Calculated properties

[r2SCAN] LaMg4In2 (Pnnm): enthalpy of formation = -0.32 eV per atom
[r2SCAN] beta-Au7Ga2: enthalpy of formation = -0.08 eV per atom
[r2SCAN+rVV10] Ti3Se4 (C2/m): enthalpy of formation = -1.37 eV per atom
[r2SCAN+U] CoRh2O4 (Fd-3m): enthalpy of formation = -1.11 eV per atom